r²SCAN gives orthorhombic Cu10 Sc1 Y1 [Pmmm, #47] a C11 of 225 GPa, a C12 of 93.2 GPa, a C13 of 92.0 GPa, a C22 of 190 GPa, a C23 of 91.2 GPa and a C33 of 190 GPa.

r²SCAN+rVV10 predicts that UI4Br [P-1] has a band center ε_4p − E_VBM of occupied Br states of -1.98 eV.

r²SCAN predicts that monoclinic Au2 In1 Sr2 [C2/c, #15] has a ρλ product along the least favorable axis of 23.9 ×10⁻¹⁶ Ω m².

r²SCAN+rVV10 predicts that rhombohedral Dy1 Na1 Se2 [R-3m, #166] has a bulk modulus divided by modulus of rigidity of 1.48, a longitudinal acoustic velocity of 3.87 km/s, a v_t of 2.31 km/s, a v_m of 2.55 km/s, a Debye temperature of 260 K and a minimum lattice contribution to the thermal conductivity of 0.55 W/m-K.

r²SCAN gives cubic Cu1 La1 Sn1 [F-43m, #216] a spectral position of the reflectivity minimum of 420 nm and a reflectance at the dip of 40 %.

r²SCAN predicts that orthorhombic Ni6 Pt5 W1 [Immm, #71] has a magnetization M of 0.25 μB per atom.

r²SCAN gives La4Zn3In [R-3m] an interband part of Im ε(ω) at a photon energy of 0.5 eV of 52, an interband part of Im ε(ω) at a photon energy of 0.75 eV of 32, an interband part of Im ε(ω) at a photon energy of 1 eV of 34, an interband part of Im ε(ω) at a photon energy of 1.25 eV of 36, an interband part of Im ε(ω) at a photon energy of 1.5 eV of 28 and an interband part of Im ε(ω) at a photon energy of 2 eV of 22.

r²SCAN gives MgRhPtAl [F-43m] (remark: metallic, and in good metals electrons carry most of the heat) a bulk modulus divided by modulus of rigidity of 4.55, a longitudinal acoustic velocity of 4.70 km/s, a v_t of 1.94 km/s, a v_m of 2.19 km/s, a Debye temperature of 270 K and a minimum lattice contribution to the thermal conductivity of 0.82 W/m-K.